Computed values

Within a dielectric-dependent hybrid with spin–orbit coupling, the β-In0.25Al0.75GaO3/β-Ga0.5Al1.5O3 interface (substrate: β-AlGaO3(001)) is found to have a conduction band discontinuity ΔEc (positive if higher in β-Ga0.5Al1.5O3) of 0.951 eV, a calculated energy gap of β-In0.25Al0.75GaO3 of 5.63 eV and a calculated energy gap of β-Ga0.5Al1.5O3 of 6.91 eV.
Within HSE06 with spin–orbit coupling, the Cd0.625Zn0.375Se/Zn0.1875Cd0.1875Mg0.625S0.1875Se0.8125 interface (substrate: InP(001)) is found to have a conduction band discontinuity ΔEc (positive if higher in Zn0.1875Cd0.1875Mg0.625S0.1875Se0.8125) of 0.654 eV, a valence band discontinuity ΔEv (positive if higher in Cd0.625Zn0.375Se) of 0.596 eV, a calculated energy gap of Cd0.625Zn0.375Se of 1.62 eV and a calculated energy gap of Zn0.1875Cd0.1875Mg0.625S0.1875Se0.8125 of 2.87 eV.